Calculated properties

formula; symmetry; method; result; experimental value
Nb2ZrHfO8; #6; PBE; "density 7.128 g/cm³; mean distance to the nearest neighbour 2.085 Å; lattice constant a 5.404 Å; lattice constant b 3.320 Å; lattice constant c 7.912 Å; β of the conventional cell 106.7 °"; -
SnW3O8; R-3; PBEsol; "density 9.609 g/cm³; mean distance to the nearest neighbour 2.008 Å; lattice constant a 7.374 Å; lattice constant c 8.788 Å; mean distance from the W site to its 6 nearest neighbours 1.995 Å"; -
AgTlSe2; R-3m; PBEsol; "density 8.654 g/cm³; mean distance to the nearest neighbour 2.776 Å; lattice constant a 4.014 Å; lattice constant c 19.40 Å; shortest distance from Ag to another atom 2.723 Å"; -
Mn2SbCl; P-6m2; PBE; "density 4.944 g/cm³; mean distance to the nearest neighbour 2.776 Å; lattice constant a 3.998 Å; lattice constant c 6.480 Å; mean distance from the Sb site to its 6 nearest neighbours 2.728 Å"; -
LiSbF4; #166; PBE; "density 4.194 g/cm³; mean distance to the nearest neighbour 2.192 Å; lattice constant a 4.032 Å; lattice constant c 17.27 Å; mean distance from the Sb site to its 2 nearest neighbours 2.137 Å"; -
TaScO2Te2; #156; PBE+D3(BJ); "density 7.469 g/cm³; mean distance to the nearest neighbour 2.370 Å; lattice constant a 3.315 Å; lattice constant c 11.98 Å; mean distance from the O site to its 3 nearest neighbours 2.081 Å"; -
In4Te2SeS; P3m1; PBE+D3(BJ); "density 5.451 g/cm³; mean distance to the nearest neighbour 2.723 Å; lattice constant a 4.161 Å; lattice constant c 16.77 Å; mean distance from the In site to its 4 nearest neighbours 2.749 Å"; -
AlBiSc2O6; #146; PBE; "density 5.724 g/cm³; mean distance to the nearest neighbour 2.021 Å; lattice constant a 5.394 Å; lattice constant c 14.57 Å; mean distance from the Bi site to its 6 nearest neighbours 2.439 Å"; -
Zn3Cd5Se8; #8; PBE; "density 5.278 g/cm³; mean distance to the nearest neighbour 2.560 Å; lattice constant a 27.95 Å; lattice constant b 4.247 Å; lattice constant c 7.399 Å; β of the conventional cell 95.28 °"; -
InLi; #221; PBEsol; "density 5.382 g/cm³; mean distance to the nearest neighbour 2.900 Å; lattice constant a 3.349 Å; mean distance from the Li site to its 8 nearest neighbours 2.900 Å"; InLi (Fd-3m): density 5.158 g/cm³ (single crystal, 293 K)
TiZr3Se8; #38; PBE; "density 4.479 g/cm³; mean distance to the nearest neighbour 2.574 Å; lattice constant a 5.317 Å; lattice constant b 7.489 Å; lattice constant c 17.75 Å; mean distance from the Se site to its 2 nearest neighbours 2.618 Å"; -
CuSnO2; #8; rVV10; "density 5.771 g/cm³; mean distance to the nearest neighbour 1.978 Å; lattice constant a 6.038 Å; lattice constant b 4.219 Å; lattice constant c 9.728 Å; β of the conventional cell 95.71 °"; -
L12 Pt3Y; -; PBEsol; "density 16.71 g/cm³; mean distance to the nearest neighbour 2.872 Å; lattice constant a 4.061 Å; mean distance from the Y site to its 12 nearest neighbours 2.872 Å"; a = 4.075 Å (ordered Cu3Au type)
CuAl3; #139; PBE; "density 3.945 g/cm³; mean distance to the nearest neighbour 2.776 Å; lattice constant a 3.927 Å; lattice constant c 7.889 Å; mean distance from the Al site to its 12 nearest neighbours 2.781 Å"; -
Cd2Th; #191; PBEsol; "density 10.32 g/cm³; mean distance to the nearest neighbour 3.051 Å; lattice constant a 5.024 Å; lattice constant c 3.363 Å; mean distance from the Cd site to its 3 nearest neighbours 2.900 Å"; a = 5.005, c = 3.514 Å (AlB2 type)
TiGe; P63/mmc; r2SCAN; "density 4.677 g/cm³; mean distance to the nearest neighbour 2.519 Å; lattice constant a 4.428 Å; lattice constant c 5.038 Å; mean distance from the Ti site to its 4 nearest neighbours 2.538 Å"; TiGe (orthorhombic, Pmm2): density 5.86 g/cm³
HfZrBa2O6; #123; LDA; "density 7.527 g/cm³; mean distance to the nearest neighbour 2.236 Å; lattice constant a 5.846 Å; lattice constant c 4.133 Å; mean distance from the Hf site to its 6 nearest neighbours 2.065 Å"; -
Au2Ga2SSe3; P3m1; PBE+D3(BJ); "density 7.584 g/cm³; mean distance to the nearest neighbour 2.481 Å; lattice constant a 3.612 Å; lattice constant c 15.55 Å"; -
MnFePtAl; F-43m; PBEsol; "density 10.89 g/cm³; mean distance to the nearest neighbour 2.545 Å; lattice constant a 5.877 Å; mean distance from the Pt site to its 8 nearest neighbours 2.545 Å"; -
Sn4SSeTe6; #156; rev-vdW-DF2; "density 6.324 g/cm³; mean distance to the nearest neighbour 2.994 Å; lattice constant a 4.080 Å; lattice constant c 24.61 Å; mean distance from the Sn site to its 6 nearest neighbours 3.027 Å"; -
GaAlP2; #160; PBE; "density 3.154 g/cm³; mean distance to the nearest neighbour 2.383 Å"; -
NiFeMo; #156; PBEsol; "density 9.339 g/cm³; mean distance to the nearest neighbour 2.506 Å; lattice constant a 2.607 Å; lattice constant c 6.356 Å; mean distance from the Fe site to its 12 nearest neighbours 2.593 Å"; -
GaSc5Y2N8; #123; PBEsol; "density 5.123 g/cm³; mean distance to the nearest neighbour 2.213 Å; lattice constant a 4.588 Å; lattice constant c 8.996 Å; mean distance from the Ga site to its 6 nearest neighbours 2.239 Å"; -
GaY3C; #221; PBEsol; "density 5.213 g/cm³; mean distance to the nearest neighbour 2.602 Å; lattice constant a 4.806 Å; mean distance from the Y site to its 2 nearest neighbours 2.403 Å"; -